Computed values

Ba2IrO4 (I4/mmm, tetragonal), (001)-plane biaxial strain: -1%
functional: r2SCAN+SOC
volume: 15.2 Å³ per atom